First-principles data

Task: estimate the r²SCAN+rVV10 result for rhombohedral P2TeSe6 in R3.
Answer: bulk over shear modulus 1.72, longitudinal sound speed 2.80 km/s, transverse sound speed 1.60 km/s, mean sound speed 1.78 km/s, Debye temperature 177 K and minimum lattice thermal conductivity 0.37 W/(m K)

Q: What does r²SCAN+rVV10 give for triclinic NaClO4·2H2O in P-1?
A: The bulk over shear modulus is 3.42, the longitudinal sound speed is 3.61 km/s, the transverse sound speed is 1.65 km/s, the mean sound speed is 1.86 km/s, the Debye temperature is 252 K and the minimum lattice thermal conductivity is 0.79 W/(m K).

Q: What does r²SCAN give for Ca2GeS4 in Ama2?
A: The bulk over shear modulus is 2.10, the longitudinal sound speed is 4.81 km/s, the transverse sound speed is 2.60 km/s, the mean sound speed is 2.90 km/s, the Debye temperature is 302 K and the minimum lattice thermal conductivity is 0.68 W/(m K).

Q: What does r²SCAN give for orthorhombic LaPdZn3 intermetallic in Cmcm (remark: metallic, and in good metals electrons carry most of the heat)?
A: The bulk over shear modulus is 3.76, the longitudinal sound speed is 3.86 km/s, the transverse sound speed is 1.71 km/s, the mean sound speed is 1.93 km/s, the Debye temperature is 214 K and the minimum lattice thermal conductivity is 0.56 W/(m K).

Task: estimate the r²SCAN result for cubic nickel rhodium selenide (Ni5RhSe8) in F-43m (remark: metallic, and in good metals electrons carry most of the heat).
Answer: bulk over shear modulus 2.77, longitudinal sound speed 4.59 km/s, transverse sound speed 2.27 km/s, mean sound speed 2.54 km/s, Debye temperature 290 K and minimum lattice thermal conductivity 0.74 W/(m K)

Q: What does r²SCAN give for monoclinic Ca13Al14 intermetallic in C2/m (remark: metallic, and in good metals electrons carry most of the heat)?
A: The bulk over shear modulus is 1.48, the longitudinal sound speed is 6.17 km/s, the transverse sound speed is 3.68 km/s, the mean sound speed is 4.07 km/s, the Debye temperature is 410 K and the minimum lattice thermal conductivity is 0.86 W/(m K).

Task: estimate the r²SCAN result for orthorhombic Y2MgRh2 intermetallic in Immm (remark: metallic, and in good metals electrons carry most of the heat).
Answer: bulk over shear modulus 3.05, longitudinal sound speed 4.63 km/s, transverse sound speed 2.21 km/s, mean sound speed 2.49 km/s, Debye temperature 269 K and minimum lattice thermal conductivity 0.67 W/(m K)

Task: estimate the r²SCAN result for trigonal BaGeWO6 in P-31c.
Answer: bulk over shear modulus 2.45, longitudinal sound speed 5.09 km/s, transverse sound speed 2.62 km/s, mean sound speed 2.93 km/s, Debye temperature 357 K and minimum lattice thermal conductivity 0.96 W/(m K)